Task: estimate the harmonic transition-state theory on rev-vdW-DF2 result for Al(CH₃)₃(a) → Al(CH₃)₂(a) + CH₃(a) on chlorine-precovered molybdenum (321) at 7.2 Cl nm⁻² (surface cell area 1.11 nm²) (remark: this method missed its lab check on clean surfaces' barriers; an adsorbed state may be short-lived; the layer rearranges into a higher form than its reference, and a lower one may exist; may be too fast, as any rise to the separated fragments isn't counted).
Answer: log10 kf(200 °C) in s⁻¹ 12.9, log10 kf(300 °C) in s⁻¹ 13.1 and log10 kf(400 °C) in s⁻¹ 13.1

Task: estimate the HSE06 ΔSCF on r²SCAN geometries result for a Ga atom (neighbours O at 1.80, 1.86, 1.86 and 1.98 Å; nearest metal Ga at 2.99 Å; 2.76 Å from the defect) at an O vacancy (charge +2; the missing O was bonded to 2 Ga and 1 Zn; nearest metals Zn at 1.9 Å, Ga at 2.5 Å, Ga at 2.8 Å, Ga at 2.8 Å and Ga at 3.2 Å) in amorphous Ga-Zn oxide (Ga:Zn = 2:1) (remark: not checked against measurements; a learned potential made the glass; without the cell's charged background, about 0.2 eV higher per unit of positive charge).
Answer: Ga 2p core-level binding energy shift relative to the Ga average in the defect-free film 0.39 eV

Task: estimate the r²SCAN with half a core hole result for an O atom (neighbours Zn at 1.90 Å (which has 4 O), In at 2.10 Å (5 O), In at 2.12 Å (6 O)) in amorphous In-Zn mixed oxide with a molar In-to-Zn ratio of 1:3 (defect-free quenched configuration #5, spectral broadening 1 eV, measured ZnO peak used as the energy calibration standard) (remark: not checked against measurements; a learned potential made the glass).
Answer: X-ray absorption cross-section σ at O K-edge peak 1 of 3 0.92 Mb, σ_abs at O K-edge peak 2 of 3 0.98 Mb and O K-edge NEXAFS cross section at the 3rd of 3 maxima 0.59 Mb

Q: What does r²SCAN+rVV10 give for an F atom (bonded to 3 La of the surface; F-surface La 2.38 to 2.65 Å) of reacted hexafluorobutadiene (split into 3 × F (on La) and C4F3 (on La and O)) on bare hexagonal La₂O₃(0001) surface (adsorbed at an areal density of 0.83/nm²) (remark: other products may be lower)?
A: The Δz above the uppermost heavy atom of the adsorbate-free surface is 0.3 Å.

Task: estimate the HSE06 result for Y on Ti's site in anatase TiO2 [I41/amd] (with the pure elements as reservoirs) (remark: a hybrid suits this metal reservoir poorly; not checked against measurements).
Answer: defect formation energy E^f for a mid-gap Fermi level 1.42 eV, preferred defect charge q with the electron chemical potential at mid-gap -1 e, energy of formation for net charge +2 with the electron chemical potential at the VBM 0.16 eV, energy of formation for net charge +1 with the electron chemical potential at the VBM 1.04 eV and energy of formation for net charge -1 with the electron chemical potential at the VBM 3.25 eV

Q: What does HSE06 give for indium on the phosphorus site (In_P) in InP (charge 0, spin 1, about C3v symmetry, nucleus: In with 4 P at 2.55 to 2.56 Å, 6.48 Å from the atom with the most spin, mean of 6 alike) (remark: the isotropic part lacks core polarization)?
A: The principal ¹¹⁵In hyperfine coupling constant of smallest magnitude is 22.5 MHz, the A(¹¹⁵In) principal value (second largest in magnitude) is 23.1 MHz and the largest-magnitude principal component of the indium-115 hyperfine interaction is 34.0 MHz.

Q: What does optB88-vdW//rev-vdW-DF2 give for Si2Cl6 adsorbed on Si-terminated IrSi(011) (axes b < a < c) precovered with 2.5 CH2CHCH2 per nm² (surface cell area 1.57 nm²) (remark: the same calculation in rev-vdW-DF2 missed its lab check on clean surfaces)?
A: The Ead (negative = bound) is -0.72 eV and the ΔE_ads relative to the clean surface (positive = weaker adsorption) is 0.00 eV.

Task: estimate the r²SCAN ΔSCF result for an O atom (neighbours Ga at 1.84 Å (which has 4 O), Zn at 2.02 Å (5 O), Zn at 2.04 Å (4 O); 2.44 Å from the defect) at interstitial H (charge -1; as H on metal; nearest metals Zn at 1.7 Å, Ga at 2.0 Å, Zn at 2.0 Å, Ga at 3.1 Å and Zn at 3.2 Å) in amorphous In-Ga-Zn oxide (In:Ga:Zn = 2:1:2) (remark: not checked against measurements; a learned potential made the glass; usually not the lowest form at this charge; without the cell's charged background, about 0.2 eV higher per unit of positive charge).
Answer: O 1s core-level binding energy shift relative to the O average in the defect-free film -0.66 eV